First-principles data

crystal & symmetry & case & functional & Bader atomic charge at a single Zr site (distance to defect centre: 3.8 Å) [e] \\
\hline
monoclinic ZrO2 & No. 14 & defect pair of a strontium-for-zirconium substitution and an interstitial fluorine atom, in the q = -3 charge state & r2SCAN & 2.66 \\